Calculated properties

Formula; Space group; Case; Theory; Remark; Result
tetragonal MgMnSTe; P4/mmm; -; r2SCAN; not the ground state; "density of states within about 0.2 eV of the Fermi level 0.078 states/eV per atom; spin polarisation near the Fermi level 20.89 %; largest spin moment on one atom 4.336 μB"
Zr2AlC MAX phase; P63/mmc; -; WC; -; density of states within about 0.2 eV of the Fermi level 0.347 states/eV per atom
orthorhombic LaPtAlGe; Cmcm; uniaxial strain ε = -1% along [010]; AM05; -; density of states within about 0.2 eV of the Fermi level 0.620 states/eV per atom
tetragonal Pb₂ZnTcO₆; I4/m; -; OFR2; doubtful: a missing or small moment may come from starting with too little spin, or none; density of states within about 0.2 eV of the Fermi level 0.455 states/eV per atom
trigonal ordered Ba₀.₅Sr₀.₅ZnSn; P-3m1; (0001)-plane biaxial strain: -2.4%; SCAN; -; density of states within about 0.2 eV of the Fermi level 0.296 states/eV per atom
orthorhombic Mg₂CdY₃Cu₃; Amm2; -; HISS; -; density of states within about 0.2 eV of the Fermi level 0.613 states/eV per atom
orthorhombic ordered LaCuAl₀.₅Ga₂.₅; Amm2; uniaxial strain ε = +2.4% along [001]; r2SCAN+D3(BJ)-ATM; -; "density of states within about 0.2 eV of the Fermi level 0.304 states/eV per atom; energy relative to the unstrained cell 3.483 meV/atom; uniaxial stress, positive in tension 2.241 GPa"
hexagonal ScAgNiGa; P-6m2; -; PBEsol; -; "density of states within about 0.2 eV of the Fermi level 0.535 states/eV per atom; energy relative to the P63mc structure 5.86 meV/atom"
orthorhombic Ru₂Ni₃Al₃Si₂; Amm2; (001)-plane biaxial strain: +1%; HISS; -; "density of states within about 0.2 eV of the Fermi level 0.170 states/eV per atom; energy relative to the unstrained cell 3.195 meV/atom; mean in-plane stress, positive in tension 4.256 GPa"
tetragonal LaFeGa₅; P4/mmm; in the UFeGa₅ lattice; PBEsol+SOC; -; density of states within about 0.2 eV of the Fermi level 0.469 states/eV per atom
tetragonal WRu₈; I4/mmm; -; PBEsol; -; "density of states within about 0.2 eV of the Fermi level 1.062 states/eV per atom; shear modulus (Hill average) 182.1 GPa; Young's modulus (Hill average) 463.4 GPa; elastic constant C11 622.4 GPa; elastic constant C12 134.6 GPa; elastic constant C13 259.9 GPa"
BaCuSO; Pmmm; +1.5% uniaxial strain along [001], other dimensions held; HSE06; -; "density of states within about 0.2 eV of the Fermi level 0.218 states/eV per atom; mean Fermi velocity 6.843 10⁵ m/s; energy relative to the unstrained cell 1.332 meV/atom; uniaxial stress, positive in tension 1.386 GPa"